First-principles data

| Crystal | Case | Functional | Remark | Effective coordination number of O | Mean bond distance of O to its bonded neighbours [Å] |
|---|---|---|---|---|---|
| t-Hf0.5Zr0.5O2:Sr (P42/nmc) with 6.25% Sr on the cation sublattice and 3.12% charge-compensating V_O on the O sublattice | clamped to the polar phase's (001) plane at +2% biaxial strain, in its own lowest orientation, one quasi-random Hf15Zr15Sr2O62 cell | r2SCAN+rVV10 | the tetragonal cell is distorted, and is tetragonal only on average | 3.2 | 2.147 |
| Zn0.67Mg0.33O in the sodium chloride structure with Li occupying 4.17% of the cation positions and 2.08% of the O positions left vacant to balance the charge | stress-free, one quasi-random Zn30Mg16Li2O47 cell | r2SCAN+rVV10 | - | 5.9 | 2.109 |
| monoclinic P21/c HfO2 co-doped with Ca (6.25%) and Ta (12.5%) on the cation sublattice | stress-free, one quasi-random Hf26Ta4Ca2O64 cell | r2SCAN+rVV10 | - | 3.3 | 2.117 |